DFT results

compound; system; theory; mean distance from Si to 4 N neighbours (for the defect's Si) [Å]; net spin moment [μB]
2H-aluminum nitride; Zn-Si pair (Zn_Al–Si_Al), charge state +1, C1 symmetry; r2SCAN; 1.772; 1